Computed values

TaSbO₅ [Pm] by DFT (LDA) → bulk modulus 191 GPa
PdSi [P63/mmc] by DFT-r2SCAN → bulk modulus 160 GPa
TaNb4As5 [C2/m] by MACE-MPA-0 (machine-learned potential) → bulk modulus 134 GPa
ordered In₀.₅Ga₀.₅Sb [F-43m] by PET-OMAD-S+D3(BJ) (machine-learned potential) → bulk modulus 50 GPa
PtAu3 [Pm-3m], on the lattice of Ru3Pt by rev-vdW-DF2 → bulk modulus 483 GPa
ScBiAl2O6 [P-3m1] by PET-OMat-S (machine-learned potential) → bulk modulus 173 GPa
RuCoAl2 [Fm-3m] by DFT-PBEsol → bulk modulus 206 GPa
Na2WS4 [Fd-3m] by PET-MAD-S 1.6 (machine-learned potential) → bulk modulus 30 GPa
ordered ZnTe₀.₇₅Se₀.₂₅ [Pm-3m] by SevenNet-0 (machine-learned potential) → bulk modulus 54 GPa
FeCu [I41/amd] by MACE-MPA-0 (machine-learned potential) → bulk modulus 150 GPa
zinc blende HgSe [F-43m] by DFT-PBE → bulk modulus 43 GPa [experimental value: bulk modulus = 48.3 GPa]
YScIn₂N₄ [Pmmm] by PET-MAD-S 1.6 (machine-learned potential) → bulk modulus 185 GPa